First-principles data

r2SCAN meta-GGA run on Ti2CS (P6_3/mmc, No. 194), (11-20) slab, 4.7 Å slab finished: electron work function = 3.92 eV
GGA-PBEsol run on Pt2GeSi, (100) film, about 7 Å thick (on the ordered crystal's own axes), with Sn for the outermost Ge finished: electron work function = 4.78 eV